Calculated properties

antipolar o-HfO2 (211) film (Pbca, freestanding, 5 cation layers thick), indices based on a 10.0 × 5.2 × 5.0 Å unit cell, bare surfaces
functional: r2SCAN+rVV10
remark: not checked against measurements
average cation Bader charge in cation layer 1 from the surface (averaged over both surfaces): 2.64 e
average cation Bader charge in cation layer 2 from the surface (averaged over both surfaces): 2.66 e
average cation Bader charge in cation layer 3 from the surface (averaged over both surfaces): 2.66 e

slab model of the monoclinic ZrO2 (110) surface (P21/c, free-standing, 8 cation layers), under -3% biaxial strain, clean surfaces
functional: r2SCAN+rVV10
remark: not checked against measurements
average cation Bader charge in cation layer 1 from the surface (averaged over both surfaces): 2.59 e
average cation Bader charge in cation layer 2 from the surface (averaged over both surfaces): 2.64 e
average cation Bader charge in cation layer 3 from the surface (averaged over both surfaces): 2.67 e
average cation Bader charge in cation layer 4 from the surface (averaged over both surfaces): 2.66 e

slab model of the monoclinic Hf0.5Zr0.5O2 (011) surface (P21/c, free-standing, 8 cation layers), alternating Hf and Zr planes, 5 H2O adsorbed per 38 Å² cell on each surface
functional: r2SCAN+rVV10
remark: not checked against measurements
average cation Bader charge in cation layer 1 from the surface (averaged over both surfaces): 2.69 e
average cation Bader charge in cation layer 2 from the surface (averaged over both surfaces): 2.67 e
average cation Bader charge in cation layer 3 from the surface (averaged over both surfaces): 2.66 e
average cation Bader charge in cation layer 4 from the surface (averaged over both surfaces): 2.66 e